First-principles data

formula  case  method  remark  initial-state contribution to the O 1s binding energy shift from the average over O atoms in the defect-free film [eV]  O 1s binding energy shift in the initial-state approximation, relative to the same atom without the defect [eV]
a-GaZnO (Ga:Zn = 2:1)  O atom (bonded to 2 Ga and 1 Zn; 3.90 Å from the defect) at interstitial H (charge -1; as a hydroxyl; nearest metals Ga at 2.4 Å, Ga at 2.6 Å, Ga at 2.9 Å, Zn at 3.0 Å and Ga at 3.1 Å)  r²SCAN  not checked against measurements; a learned potential made the glass; metals trap two of the electrons; without the cell's charged background, about 0.2 eV higher per unit of positive charge; with the core hole its sign may differ  0.53  0.34
amorphous phase of In-Ga-Zn-O with 3:1:1 cation stoichiometry  O atom (bonded to 3 In; 3.98 Å from the defect) at an O vacancy (charge 0; the missing O was bonded to 2 In and 2 Zn; nearest metals Zn at 1.5 Å, In at 1.9 Å, In at 2.3 Å, Zn at 2.3 Å and Zn at 3.5 Å)  r²SCAN  not checked against measurements; a learned potential made the glass; it may ionize in a larger cell; with the core hole its sign may differ  -0.14  0.05
a-GaZnO (Ga:Zn = 1:1)  O atom (bonded to 2 Ga and 1 Zn; 2.33 Å from the defect) at interstitial H (charge -1; as a hydroxyl; nearest metals Ga at 2.4 Å, Ga at 2.6 Å, Zn at 2.7 Å, Ga at 2.8 Å and Ga at 2.8 Å)  r²SCAN  not checked against measurements; a learned potential made the glass; metals trap two of the electrons; without the cell's charged background, about 0.2 eV higher per unit of positive charge; with the core hole its sign may differ  -0.46  -0.10
amorphous phase of In-Ga-Zn-O with 2:1:3 cation stoichiometry  O atom (bonded to 4 Zn; 3.70 Å from the defect) at interstitial H (charge -1; as a hydroxyl; nearest metals Zn at 2.3 Å, Zn at 2.4 Å, Zn at 2.5 Å, Zn at 2.6 Å and In at 2.8 Å)  r²SCAN  not checked against measurements; a learned potential made the glass; metals trap two of the electrons, and in HSE06 such forms are almost never as stable as charge +1; includes a lasting rearrangement of the glass; without the cell's charged background, about 0.2 eV higher per unit of positive charge; with the core hole its sign may differ  -0.09  -0.13